crystal & symmetry & system & theory & remark & result & observed \\
\hline
CrPt$_{2}$ & Immm & - & PBEsol & not the ground state; doubtful & DOS within ~0.2 eV of E$_{F}$ 0.857 states/eV per atom; average band velocity magnitude at E$_{F}$ 3.686 10⁵ m/s; Hill-averaged shear modulus G$_{H}$ 151.9 GPa; Hill-averaged Young's modulus 388.7 GPa; Poisson's ratio (Voigt–Reuss–Hill average) 0.280; longitudinal wave velocity of the polycrystalline aggregate 5.279 km s⁻¹ & - \\
Ca3AlO & Pm-3m & - & LAK & - & DOS within ~0.2 eV of E$_{F}$ 0.617 states/eV per atom & - \\
Mo$_{2}$NbSb & P4$_{2}$/mmc & - & HSE03+SOC & - & DOS within ~0.2 eV of E$_{F}$ 0.491 states/eV per atom & - \\
Ge$_{5}$La & Immm & - & LDA & - & DOS within ~0.2 eV of E$_{F}$ 0.402 states/eV per atom & - \\
cubic BaFeO$_{3}$ & - & - & PBEsol & - & DOS within ~0.2 eV of E$_{F}$ 0.230 states/eV per atom; spin polarization P close to the Fermi level -23.28 %; max. atomic spin moment m$_{s}$ 2.837 μ_B & - \\
WSi & P4/nmm & +2% uniaxial strain along [100] & r²SCAN & - & DOS within ~0.2 eV of E$_{F}$ 0.245 states/eV per atom; average band velocity magnitude at E$_{F}$ 4.686 10⁵ m/s; strain energy per atom 4.945 meV atom⁻¹; uniaxial stress (tension positive) 5.504 GPa & - \\
TaNiCo4 & F-43m & - & r²SCAN+rVV10 & - & DOS within ~0.2 eV of E$_{F}$ 1.181 states/eV per atom; spin polarization P close to the Fermi level -59.67 %; max. atomic spin moment m$_{s}$ 1.730 μ_B & - \\
Mo$_{4}$NbTi & Cmm2 & - & vdW-DF-cx & - & DOS within ~0.2 eV of E$_{F}$ 0.844 states/eV per atom & - \\
AgAu$_{2}$Sn & I-4m2 & - & LDA & - & DOS within ~0.2 eV of E$_{F}$ 0.263 states/eV per atom; average band velocity magnitude at E$_{F}$ 9.533 10⁵ m/s & - \\
MnFeNiGa & F-43m & at 5 GPa & PBEsol+SOC & - & DOS within ~0.2 eV of E$_{F}$ 0.623 states/eV per atom; max. atomic spin moment m$_{s}$ 2.737 μ_B; maximum absolute site-resolved orbital moment m$_{orb}$ 0.021 μ_B & - \\
AlMn & P4/mmm & at 10 GPa & HISS & - & DOS within ~0.2 eV of E$_{F}$ 0.276 states/eV per atom; spin polarization P close to the Fermi level -51.28 %; max. atomic spin moment m$_{s}$ 3.885 μ_B & AlMn (τ, P4/mmm) at ambient pressure: ordered moment 1.94 μB (for Mn) \\
PdSnZr & P6$_{3}$/mmc & - & WC & - & DOS within ~0.2 eV of E$_{F}$ 0.705 states/eV per atom & - \\
AgBiSn & F-43m & - & rSCAN & - & DOS within ~0.2 eV of E$_{F}$ 0.329 states/eV per atom; average band velocity magnitude at E$_{F}$ 5.993 10⁵ m/s & - \\
HfPtRhSi & I-4m2 & fixed HfRhPtAl cell & HSE06 & - & DOS within ~0.2 eV of E$_{F}$ 0.862 states/eV per atom; average band velocity magnitude at E$_{F}$ 2.550 10⁵ m/s & - \\
Co4Ti3Fe & Im-3m & - & r²SCAN & - & DOS within ~0.2 eV of E$_{F}$ 0.568 states/eV per atom; spin polarization P close to the Fermi level 62.29 %; max. atomic spin moment m$_{s}$ 3.232 μ_B & - \\
MgSnTe & F-43m & - & HSE06 & - & DOS within ~0.2 eV of E$_{F}$ 0.409 states/eV per atom; average band velocity magnitude at E$_{F}$ 5.246 10⁵ m/s & - \\
PdRuTi$_{4}$ & P4/mmm & - & r²SCAN & doubtful: the average over energy may be far from the value at the Fermi level itself, and can even change the other way & DOS within ~0.2 eV of E$_{F}$ 0.650 states/eV per atom & - \\
CSi$_{7}$ & Cm & - & GFN1-xTB (tight binding) & - & DOS within ~0.2 eV of E$_{F}$ 0.112 states/eV per atom & - \\
PPd$_{2}$SnSr & I4mm & - & r²SCAN & - & DOS within ~0.2 eV of E$_{F}$ 0.414 states/eV per atom & - \\
ordered PbSi$_{0.25}$Ge$_{0.75}$ & P3m1 & -2.25% equibiaxial strain in (10-10), other strain components zero & PBEsol & - & DOS within ~0.2 eV of E$_{F}$ 0.169 states/eV per atom; strain energy per atom 10.59 meV atom⁻¹; mean in-plane stress (negative in compression) -2.559 GPa & - \\
GaOSc$_{2}$Zr & P4/mmm & - & SCAN+rVV10 & - & DOS within ~0.2 eV of E$_{F}$ 0.665 states/eV per atom & - \\
ZrMo2N & P4/nmm & - & MS-B86bl & - & DOS within ~0.2 eV of E$_{F}$ 0.519 states/eV per atom & - \\
CuHfInNi & F-43m & - & BLYP & - & DOS within ~0.2 eV of E$_{F}$ 0.460 states/eV per atom; average band velocity magnitude at E$_{F}$ 4.287 10⁵ m/s & - \\
ReFeB2 & Amm2 & on the lattice of MnFeB2 & optB88-vdW & - & DOS within ~0.2 eV of E$_{F}$ 0.699 states/eV per atom; average band velocity magnitude at E$_{F}$ 3.000 10⁵ m/s; spin polarization P close to the Fermi level -38.45 %; max. atomic spin moment m$_{s}$ 1.155 μ_B & - \\